Calculated properties

According to r²SCAN+rVV10, a single Co atom adsorbed on the Al(111) surface at a biaxial tensile strain of 1.5% (remark: functionals disagree on its spin) has a minimum adatom–Al distance at the TS of the lowest-barrier hop of 2.40 Å, a vertical distance above the clean surface's outermost atom at the saddle of the minimum-barrier hop of 1.69 Å, a Bader charge at the saddle point for the most favorable hop of -1.18 e and an abs(μ_spin) on the adatom (Hirshfeld, easiest-hop saddle) of 1.97 Bohr magnetons.